HSE06 with spin-orbit coupling run on Tl2Se3 (C2/c) finished: E_inv (HSE06, negative for inverted bands) = 1.32 eV, HSE06 band gap including spin–orbit coupling = 0.99 eV, topological gap (HSE06) = 0.00 eV
HSE06 with spin-orbit coupling run on stannite ZnCu2GeS4 finished: E_inv (HSE06, negative for inverted bands) = 1.60 eV, HSE06 band gap including spin–orbit coupling = 1.60 eV, topological gap (HSE06) = 0.00 eV